Simulation summary

Crystal & Space group & Case & Theory & Remark & Result & experimental value \\
\hline
Si3GeO8 & Pmmm & - & r²SCAN & - & effective mass of electrons 0.45 mₑ & - \\
rubidium cadmium fluoride (RbCdF$_{3}$) & Pm-3m, cubic & - & GW (G0W0 from PBE) & - & theoretical band gap E$_{g}$ 6.0 eV & - \\
cubic strontium hafnate & - & - & PBE & - & Hill shear modulus 99.86 GPa; aggregate Young's modulus Y (VRH) 248.8 GPa; elastic stiffness constant C$_{11}$ 341.0 GPa; elastic stiffness constant C$_{12}$ 74.39 GPa; elastic stiffness constant C$_{44}$ 82.19 GPa & SrHfO3 (orthorhombic perovskite, Pnma): shear modulus 87.9 GPa (ceramic, 298 K, 91% dense, ultrasonic pulse-echo); SrHfO3 (perovskite, Pnma): Young's modulus 220 GPa (polycrystal, 91% dense) \\
CdMn$_{4}$O$_{8}$ & R-3m, rhombohedral & - & r²SCAN & - & magnetic moment 1.1 μB/atom & - \\
HfZrO4 & Pc & -0.5% uniaxial strain along [100] & PBE & - & E(ε) − E(0) 0.213 meV/atom; uniaxial normal stress (compression negative) -1.115 GPa & - \\
SiSn & I-4m2, tetragonal & under an applied pressure of 3 GPa & PBEsol & - & V/N 20 Å³/atom & - \\
TiW$_{3}$ZrC$_{5}$ & R3m, rhombohedral & under an applied pressure of 6 GPa & PBEsol & - & a 3.093 Å; unit cell dimension c 37.76 Å; crystallographic density D$_{x}$ 11.95 g/cc; mean nearest-neighbor separation 2.164 Å; minimum distance from W to its nearest neighbors 2.149 Å; d$_{max}$ from W to its first coordination shell 2.183 Å & - \\
AlCuRbN$_{2}$ & P-4m2, tetragonal & - & PBE & - & mean density of states in a window of roughly ±0.2 eV centred on E$_{F}$ 0.497 states/eV per atom; degree of spin polarisation around E$_{F}$ 27.97 %; max. atomic spin moment m$_{s}$ 0.287 μ_B & - \\
Ti4VCN4 & Immm & -1.6% biaxial strain in the (001) plane & MACE-MPA-0 (machine-learned potential) & - & V/N 9 Å³/atom & - \\
GaInO$_{3}$ & R-3, rhombohedral & biaxially strained by +1.6% in the (0001) plane & PBEsol & doubtful & hole conductivity effective mass (directional harmonic mean) 2.117 mₑ & - \\
CdAg & Pm-3m, cubic & - & PBEsol & - & bulk modulus B$_{0}$ 98 GPa & - \\
Cd2FeAsO6 & Cmc21 & - & PBE+U & - & magnetic moment 0.0 μB/atom & - \\
AlB$_{3}$N$_{4}$ & Imm2, orthorhombic & - & LDA & - & V/N 10 Å³/atom & - \\
Ca2PbSnO6 & C2/m & - & MACE-MPA-0 (machine-learned potential) & without LO-TO splitting & highest Γ-point phonon frequency 651 cm⁻¹ & - \\
cadmium metastannate (CdSnO$_{3}$) & C2/m, monoclinic & biaxially strained by -2.4% in the (100) plane & LDA & - & effective mass of electrons 0.17 mₑ & - \\
RuTiTe & F-43m, cubic & +4.5% biaxial strain parallel to (111), zero out-of-plane strain & PBE & - & hole conductivity effective mass (directional harmonic mean) 0.576 mₑ; E(ε) − E(0) 69.56 meV/atom; mean biaxial stress (tension positive) 11.48 GPa & - \\